DFT results

YAg8 [I4/mmm], (110) surface, 6.2 Å film | DFT-HSE06 | computed electronic band gap 0.00 eV